Crystal  Space group  Case  Method  Remark  Smallest-magnitude principal value of the ¹³C hyperfine tensor [MHz]  A(¹³C) principal value (second largest in magnitude) [MHz]  Largest-magnitude principal value of the ¹³C hyperfine tensor [MHz]  Core spin-polarisation contribution to the ¹³C Fermi contact term [MHz]
diamond (carbon)  -  substitutional Cl (ClC), charge 0, spin 3/2, about C2v symmetry, nucleus: C with 4 C at 1.54 to 1.56 Å, 2.55 Å from the atom with the most spin, mean of 4 alike  hybrid DFT (HSE06)  the ground state is unsure  8.23  8.56  9.83  -0.30
4H-SiC  P63mc  F on C's site next to a vacancy of C, 4H polytype, charge +2, spin 1/2, on the quasi-cubic site of C and the quasi-cubic site of C, about C1 symmetry, nucleus: C with 4 Si at 1.87 to 1.89 Å, 1.87 Å from the atom with the most spin  hybrid DFT (HSE06)  -  20.6  21.5  37.5  -5.21